{"compound": "initially bare Nb(110), after adsorbing 9.8 I per nm²", "system": "0.92 nm² cell", "method": "r²SCAN+rVV10", "remark": "a rebuilt layer, which a real surface needn't reach; from a provisional projection", "mean ICOHP of the intact back bonds to Nb before the modification (lifted surface Nb bonded to 5 I of the added atoms) [eV]": -2.20, "mean ICOHP of the intact back bonds to Nb after the modification (lifted surface Nb bonded to 5 I of the added atoms) [eV]": -1.34}